Calculated properties

Calculations on NiS3Y in Pnma, orthorhombic (-2% (001) biaxial strain) with r²SCAN yield a theoretical band gap of 0.0 eV.